Simulation summary

Calculations on a (10-1)-oriented Nd7Sc8ThO24 surface (space group Pm) with r²SCAN yield a surface formation energy of 1.15 J m⁻². With r²SCAN, we obtain for the (100) surface of PrPt2 (space group Fd-3m) (another cut) a surface formation energy of 1.63 J m⁻².